crystal; space group; theory; remark; me* [m_0]
BaSn2Te3; C2/c; GGA-PBEsol; -; 0.30
HgCN2; R-3m; mBJ; -; 0.56
LaScSe2O2; Aea2; r2SCAN-L; -; 0.48
Ga3AlN3P; R3m; HLE17; -; 0.15
MgCd2HgS4; Pm; rSCAN; -; 0.18
Sc2InAlN4; Cmmm; GGA-PBEsol; doubtful; 0.28
Ti2Pt2AlSb; I-42d; GGA-PBEsol; doubtful; 0.58
Ba2PdPtTe2; Pc; HSE; -; 0.13
Cu2ZnSiSSe3; Cm; r2SCAN+D3(BJ); -; 0.16
CrGaNbVO8; Cm; GGA-PBEsol; -; 1.26
ScIn2AlN4; Cmmm; WC; -; 0.16
Mg2CdZnO4; Cm; r2SCAN-L; -; 0.26
NaFe2IO6; R3; GGA-PBEsol; doubtful; 3.31
Sc2PbSnO6; R3; r²SCAN; -; 0.77
Sr4SnTe5; I4/mmm; r2SCAN+SOC; -; 0.14
ordered K0.5Na1.5S; P-4m2; GGA-PBEsol; -; 0.30
Zn2Pb3Te5; I-4m2; r²SCAN; -; 1.17
Mg2BeTe3; Cc; HSEsol+SOC; -; 0.36
NaLiMgS2; P3m1; GGA-PBEsol; -; 0.27
Bi3SbSeTe5; Cm; r2SCAN+D4; -; 0.12
Zn2GeSiSbP3; P1; LDA; doubtful; 0.18
ScGaCO; P6_3mc; GGA-PBEsol; -; 0.84
CaIn2TiO6; R3; rev-vdW-DF2; -; 0.44
Sr2LiO2Br; R-3m; GGA-PBEsol; -; 0.44